Calculated properties

[r2SCAN meta-GGA] CoFe6 in R-3m, rhombohedral, at a pressure of 4.5 GPa: magnetic moment = 2.49 Bohr magnetons per atom